Calculated properties

compound; space group; system; functional; distance from titanium to the furthest atom in its first coordination sphere [Å]; strain component in the direction normal to (001) [%]
ZrTiO4; Cmmm; -1% biaxial strain in the (001) plane; PBE; 2.012; 0.684
Ti3VSi8; C222; -1% biaxial strain in the (001) plane; PBEsol; 2.719; 0.345